DFT results

| compound | space group | case | theory | magnetic moment of Zn at the transition state [Bohr magnetons] | defect relaxation volume in the saddle-point configuration [Å^3] | shortest Zn-Al interatomic distance at the saddle point [Å] | shortest Zn-Ta interatomic distance at the saddle point [Å] |
|---|---|---|---|---|---|---|---|
| AlTa2C | P6_3/mmc | migration of the Zn interstitial | r2SCAN | 0 | 10.8 | 2.27 | 2.58 |